First-principles data

rhombohedral LaFeO₃ (space group R-3c, #167) ((0001)-layered antiferromagnetic order) was studied in HSE03, where its theoretical energy band gap equals 3.2 eV.

CdZnNI (space group R3m, #160) (keeping the MgZnNI lattice) was studied in r2SCAN meta-GGA, where its density of states within about 0.2 eV of the Fermi energy equals 0.064 states/eV per atom.

BaSr₂Ti₃O₉ (space group P4/mmm, #123) (+3% [110] uniaxial strain, lateral dimensions fixed) was studied in DFT-LDA, where its harmonic mean of the directional hole effective masses equals 1.152 m_0.

Sn₅Si₁₁ (space group Pm, #6) (keeping the Ge₅Si₁₁ lattice) was studied in HSEsol, where its theoretical energy band gap equals 0.0 eV.

Within DFT (PBEsol), CsRb₃H₄ (space group Pm-3m, #221) (+1.5% [110] uniaxial strain, lateral dimensions fixed) is found to have a theoretical direct band gap of 2.241 eV.

LuTaO₄ (space group P-4m2, #115) was studied in DFT (PBE) (remark: doubtful), where its electron effective mass m* equals 0.69 m_0.

B1-MoN (space group Fm-3m, #225) was studied in DFT (PBE), where its electronic DOS g(E_F) equals 0.887 states/eV per atom and its average Fermi velocity equals 5.853 10⁵ m/s.

SnSi₄CGe₄ (space group R3m, #160) (at a pressure of 2 GPa) was studied in GFN1-xTB (tight binding), where its density of states within about 0.2 eV of the Fermi energy equals 0.130 states/eV per atom.

Mg₂SnGeO₆ (space group R3, #146) (+2% [11-20] uniaxial strain, lateral dimensions fixed) was studied in HSE06@PBE, where its theoretical direct band gap equals 4.553 eV.

Within DFT (PBEsol), HfZr2Nb2N5 (space group Cm) (+1.5% uniaxial strain along [010]) (remark: doubtful) is found to have a strain-induced change in total energy of 2.972 meV atom⁻¹.

Within r²SCAN+D3(BJ), Ga₄Se₃S (space group P3m1, #156) is found to have a formation energy per atom of -0.7 eV per atom.

Pb₂FeTaO₆ (space group Fm-3m, #225) ((111)-layered antiferromagnetic order) was studied in DFT (PBEsol), where its atomic volume equals 13 A^3/atom.

SnGeO2 (space group Cmc21) (at 1.5 GPa) was studied in optB88-vdW, where its electron effective mass m* equals 0.35 m_0.

Sr2ZrNbO6 (space group P4/mmm) was studied in DFT (PBE), where its density ρ equals 5.409 g/cm^3, its ⟨d_NN⟩ equals 2.213 Å, its length of lattice vector a equals 4.118 Å, its c-axis lattice parameter equals 8.243 Å and its average Nb-site bond length (6 nearest neighbors) equals 2.044 Å.

Within PET-OMat-S (machine-learned potential), RuNi₃Si₄ (space group R3, #146) is found to have a min. optical phonon freq. at Γ (imag. as negative) of 143.8 cm⁻¹.

Within DFT (PBE), LiCoF4 (space group P21/c) (+2% uniaxial strain along [100]) (remark: not the ground state) is found to have a total magnetic moment per atom of 0.7 μ_B/atom.